DFT results

Calculations on Cl2 Hg7 O3 (No. 57) (-2% biaxial strain in the (001) plane) with CHGNet 0.3.0 (machine-learned potential) yield an energy relative to the unstrained cell of 0.343 meV/atom and a mean in-plane stress, positive in tension of -0.174 GPa.
Calculations on ordered HfTe0.25Se0.75 (No. 5) (+1.6% biaxial strain in the (010) plane) with PET-OMAD-S (machine-learned potential) yield an energy relative to the unstrained cell of 7.044 meV/atom and a mean in-plane stress, positive in tension of 3.479 GPa.